Calculated properties

* monolayer of Al<sub>2</sub>S<sub>2</sub>Se adopting the α-In<sub>2</sub>Se<sub>3</sub> structure, layer sequence S–Al–Se–Al–S from top to bottom, relaxed from polar initial positions, fourfold metal on the lower side, sixfold on the upper: r²SCAN+rVV10 (remark: not checked against measurements; another form is lower than the polar one) vertical distance between the topmost and bottommost atoms 5.99 Å, signed height of the middle anion over the average metal z 0.331 Å, vertical 2D polarization (up is positive) -19.16 pC/m, electrostatic potential jump across the slab, top minus bottom vacuum -2.164 V